Computed values

amorphous InGaZnO4 quenched at 270 K/ps, O atom (bonded to 1 Ga and 3 Zn; 3.68 Å from the defect) at interstitial H (charge +1; as a hydroxyl; nearest metals Ga at 2.5 Å, Ga at 2.6 Å, Ga at 2.7 Å, In at 2.8 Å and Zn at 2.8 Å) by LAK on r²SCAN geometries (remark: such values missed their lab check; a learned potential made the glass) -> ¹⁷O quadrupole coupling constant (C_Q) 2.29 MHz